Relaxed structures from a DFT study of these cases:
- solid CB4F6O (SMILES [O+]#C[B-](B(F)F)(B(F)F)B(F)F); molecular crystal
- gaseous CB4F6O (SMILES [O+]#C[B-](B(F)F)(B(F)F)B(F)F)

They can include metastable forms, forms that only their symmetry keeps from distorting, and reference structures, such as a clean host or a free molecule. Many lattices were held, and may come from another functional.

The crystal (CB4F6O), relaxed in rev-vdW-DF2 with the lattice free:
{"group": "P2_1/c", "cell": {"a": 10.798, "b": 11.201, "c": 15.349, "beta": 134.58}, "sites": [["B", "4e", 0.0065, 0.1061, 0.2578], ["B", "4e", 0.0128, 0.2098, 0.1796], ["B", "4e", 0.0385, 0.6759, 0.1688], ["B", "4e", 0.1617, 0.5136, 0.3509], ["B", "4e", 0.3139, 0.5814, 0.6637], ["B", "4e", 0.339, 0.0472, 0.6911], ["B", "4e", 0.4505, 0.2422, 0.6515], ["B", "4e", 0.4956, 0.1543, 0.7614], ["C", "4e", 0.1742, 0.0385, 0.3448], ["C", "4e", 0.4977, 0.726, 0.6531], ["F", "4e", 0.0659, 0.1755, 0.4531], ["F", "4e", 0.1169, 0.7115, 0.8942], ["F", "4e", 0.1422, 0.2191, 0.1854], ["F", "4e", 0.1426, 0.104, 0.8577], ["F", "4e", 0.1739, 0.586, 0.542], ["F", "4e", 0.1863, 0.7387, 0.2317], ["F", "4e", 0.2398, 0.0292, 0.7133], ["F", "4e", 0.2954, 0.5127, 0.725], ["F", "4e", 0.3069, 0.5272, 0.109], ["F", "4e", 0.3243, 0.555, 0.4376], ["F", "4e", 0.4304, 0.1953, 0.5624], ["F", "4e", 0.4318, 0.1382, 0.1466], ["O", "4e", 0.3024, 0.5131, 0.9109], ["O", "4e", 0.4949, 0.7191, 0.0889]]}

A free molecule (4 B, 1 C, 6 F and 1 O atoms), relaxed in rev-vdW-DF2:
12
pbc="F F F"
O 1.623 -1.577 1.748
F -1.942 -1.37 1.292
F -2.468 0.145 -0.318
F 1.457 -1.345 -1.841
F -0.118 0.163 -2.485
F 1.24 1.982 1.361
F -0.268 2.463 -0.27
C 0.972 -0.944 1.046
B -1.524 -0.474 0.389
B 0.515 -0.458 -1.491
B 0.385 1.538 0.43
B 0.127 -0.124 0.137
